First-principles data

MACE-MPA-0 (machine-learned potential) gives TaVCr4Ga2 in I4/mmm a G_VRH of 90.48 GPa, an aggregate Young's modulus Y (VRH) of 231.5 GPa, a second-order elastic constant C11 of 294.0 GPa, a second-order elastic constant C12 of 102.5 GPa, a second-order elastic constant C13 of 127.9 GPa and a second-order elastic constant C33 of 269.7 GPa.

PET-OMAD-S (machine-learned potential) predicts that rhombohedral NiPtSi4 in No. 166 has a G_VRH of 25.60 GPa, an aggregate Young's modulus Y (VRH) of 72.61 GPa, a second-order elastic constant C11 of 180.3 GPa, a second-order elastic constant C12 of 126.4 GPa, a second-order elastic constant C13 of 133.8 GPa and a second-order elastic constant C33 of 181.2 GPa.

rVV10 gives trigonal Ga6In2SSe7 in No. 156 a G_VRH of 15.87 GPa, an aggregate Young's modulus Y (VRH) of 40.52 GPa, a second-order elastic constant C11 of 77.71 GPa, a second-order elastic constant C12 of 22.81 GPa and a second-order elastic constant C13 of 12.79 GPa.

SG4 gives trigonal AsGa4P2Sb in No. 156 a G_VRH of 37.17 GPa, an aggregate Young's modulus Y (VRH) of 94.64 GPa, a second-order elastic constant C11 of 120.4 GPa, a second-order elastic constant C12 of 50.23 GPa, a second-order elastic constant C13 of 33.15 GPa and a second-order elastic constant C33 of 152.2 GPa.

PET-OMAD-S (machine-learned potential) gives La2ScZrP4 in P2/m a G_VRH of 47.83 GPa, an aggregate Young's modulus Y (VRH) of 122.1 GPa, a Hill-averaged Poisson ratio of 0.276, a longitudinal wave velocity of the polycrystalline aggregate of 5.511 km/s, a polycrystalline shear wave velocity of 3.063 km/s and a Debye temperature from elastic wave velocities of 363.0 K.

MACE-MPA-0 (machine-learned potential) gives tetragonal AsIn4PSb2 in No. 121 a G_VRH of 18.80 GPa, an aggregate Young's modulus Y (VRH) of 49.78 GPa, a second-order elastic constant C11 of 62.65 GPa, a second-order elastic constant C12 of 40.56 GPa, a second-order elastic constant C13 of 39.54 GPa and a second-order elastic constant C33 of 60.43 GPa.

PET-OMat-S (machine-learned potential) gives orthorhombic Br2Cl2Li2Mg in No. 65 a G_VRH of 10.55 GPa, an aggregate Young's modulus Y (VRH) of 27.40 GPa, a Γ-point frequency of the computational cell's topmost phonon branch of 336.2 1/cm, a Li2MgBr4–Li2MgCl4 mixing energy (Cmmm endmembers as reference) of 8.688 meV per atom, a Hill-averaged Poisson ratio of 0.298 and a longitudinal wave velocity of the polycrystalline aggregate of 3.563 km/s.

MACE-MPA-0 (machine-learned potential) predicts that tetragonal Ni6SnTa in No. 123 has a G_VRH of 92.57 GPa, an aggregate Young's modulus Y (VRH) of 238.9 GPa, a second-order elastic constant C11 of 295.6 GPa, a second-order elastic constant C12 of 144.0 GPa, a second-order elastic constant C13 of 143.6 GPa and a second-order elastic constant C33 of 261.3 GPa.

PET-OMat-S (machine-learned potential) gives hexagonal Au3In3Pd2 in No. 189 a G_VRH of 32.53 GPa, an aggregate Young's modulus Y (VRH) of 88.28 GPa, a second-order elastic constant C11 of 166.7 GPa, a second-order elastic constant C12 of 94.37 GPa, a second-order elastic constant C13 of 82.98 GPa and a second-order elastic constant C33 of 107.2 GPa.

DFT-PBEsol predicts that defect chalcopyrite ZnGa2Se4 in I-4 has a G_VRH of 26.30 GPa, an aggregate Young's modulus Y (VRH) of 65.50 GPa, a second-order elastic constant C11 of 63.55 GPa, a second-order elastic constant C12 of 30.08 GPa, a second-order elastic constant C13 of 33.05 GPa and a second-order elastic constant C33 of 67.06 GPa.

PET-OMAD-S (machine-learned potential) predicts that Al2B4N5P in R3 has a G_VRH of 121.5 GPa, an aggregate Young's modulus Y (VRH) of 304.6 GPa, a second-order elastic constant C11 of 475.9 GPa, a second-order elastic constant C12 of 131.9 GPa, a second-order elastic constant C13 of 93.09 GPa and a second-order elastic constant C33 of 310.9 GPa.

PET-OMat-S (machine-learned potential) gives tetragonal As4Ge2MgZn in No. 82 a G_VRH of 29.90 GPa, an aggregate Young's modulus Y (VRH) of 75.75 GPa, a second-order elastic constant C11 of 81.14 GPa, a second-order elastic constant C12 of 40.07 GPa, a second-order elastic constant C13 of 41.10 GPa and a second-order elastic constant C33 of 80.22 GPa.